| crystal | case | method | remark | fixed-geometry -2 → -3 level above the valence-band edge of 4H-SiC [eV] | reorganisation energy released in charge state -3 after vertical charge transition from -2 [eV] | fixed-geometry -3 → -2 level above the valence-band edge of 4H-SiC [eV] | reorganisation energy released in charge state -2 after vertical charge transition from -3 [eV] | ΔQ between the relaxed geometries of charge states -2 and -3 [amu^½ Å] |
|---|---|---|---|---|---|---|---|---|
| a Si vacancy near the interface of SiO2 on 4H-SiC(1-100) | 1.9 Å into the 4H-SiC from interface 1, at a site bonded to 4 C | HSE06 | one site in one model; this method missed its lab check | 3.47 | 0.45 | 2.62 | 0.40 | 1.0 |